Computed values

With DD-PBE0 + transition-state theory with r²SCAN prefactors, we obtain for an O vacancy in amorphous InGaZnO4 (mean over samples) (remark: a learned potential made the glass; not checked against measurements) an activation energy of the defect's diffusivity at charge +2, 100 to 400 °C of 1.40 eV.